Calculated properties

Calculations on Zr2NbSiO8 (Cmmm) with DFT-PBE yield a formation energy of -2.89 eV per atom. With PET-MAD-S 1.6 (machine-learned potential), we obtain for TiZr3N2 (#6) a formation energy of -1.41 eV per atom. With DFT-r2SCAN, we obtain for Y8O8STe3 (#123) (remark: doubtful: it includes the strain energy of another functional's geometry) a formation energy of -3.32 eV per atom. With MACE-MPA-0+D3(BJ) (machine-learned potential), we obtain for PtLi2H4 (#139) a formation energy of -0.49 eV per atom. With MACE-MPA-0 (machine-learned potential), we obtain for AgNaH2O2 (#6) a formation energy of -0.99 eV per atom. With RPBE, we obtain for Ga2Co3Ni2Fe3 (#99) (remark: doubtful: it includes the strain energy of another functional's geometry) a formation energy of -0.14 eV per atom. Calculations on ZrTaC2 (Fd-3m) with MS2 (remark: doubtful: it includes the strain energy of another functional's geometry) yield a formation energy of -0.82 eV per atom. Calculations on WNbSSe3 (#156) with PBE+D3(BJ) yield a formation energy of -0.77 eV per atom. Calculations on CoPtSi4 (#166) with DFT (LDA) yield a formation energy of -0.57 eV per atom. Calculations on GaNaS2 (#187) with PBE+rVV10L (remark: doubtful: it includes the strain energy of another functional's geometry) yield a formation energy of -0.24 eV per atom. Calculations on CsAgO (Cmcm) with DFT-PBE (remark: doubtful: it includes the strain energy of another functional's geometry) yield a formation energy of -0.74 eV per atom. Calculations on BaMnSb2 (I4/mmm) with DFT (LDA) (remark: doubtful: it includes the strain energy of another functional's geometry) yield a formation energy of -0.41 eV per atom.